First-principles data

Task: estimate the harmonic transition-state theory on rev-vdW-DF2 result for the reaction AlCl3* → AlCl2* + Cl* on Al-terminated γ-TiAl(110) precovered with 8.8 Cl per nm² (simulation cell of 1.37 nm² in the surface plane) (remark: this method missed its lab check on clean surfaces' barriers; the surface itself rearranges; the layer rearranges into a higher form than its reference, and a lower one may exist; an adsorbed state may be short-lived; the layer has a lower arrangement that the search missed; the search may have missed a lower arrangement of the layer; may include a further rebuilding of the surface; the layer is metastable; only an estimate, as no saddle converged; may be too fast, as any rise to the separated fragments isn't counted).
Answer: lg(k_fwd/s⁻¹) at 200 °C 0.1, lg(k_fwd/s⁻¹) at 300 °C 2.3 and lg(k_fwd/s⁻¹) at 400 °C 3.9

Q: What does rev-vdW-DF2 give for the band of the bend of NH bonded to Hf and Si (one mode per cell) at the reacting site after the step N-Hf(NH2)(NEtMe)2* + NH3 → N-Hf(NH2)2(NEtMe)* + HNEtMe (earlier: Hf(NEtMe)4 binds at N-H and loses NEtMe as HNEtMe, then NH3 replaces the grafted group's NEtMe with NH2, releasing HNEtMe) on β-Si3N4(0001) with 6.0 NH2/nm² and 6.0 NH/nm² (lateral cell size 1.5 nm²) (remark: not checked against measurements; the product may have lower forms)?
A: The IR intensity per cell from the dynamic dipole normal to the surface is 84 km/mol.

Q: What does r2SCAN on HSE06 geometries give for Sr on Ga's site in beta-Ga2O3 (space group C2/m) (charge +1, spin 1, on the Ga site with 6 O at a mean 2.00 Å, about Cs symmetry) (remark: a lower, rearranged state exists)?
A: The total spin-up minus spin-down population of the Ga atoms is -0.03 electrons, the total spin-up minus spin-down population of the O atoms is 2.02 electrons and the total spin-up minus spin-down population of the Sr atoms is 0.02 electrons.

Q: What does r2SCAN give for a free-standing 0.47 nm diameter [100] nanowire of Al3Hf (space group I4/mmm) (D022 structure, 4 atoms per repeat, as Al3Hf)?
A: The fraction of bulk bonds broken in the ideal cut (bond cutoff 3.33 Å) is 58 % and the fraction of undercoordinated atoms in the ideal bulk-cut structure is 100 %.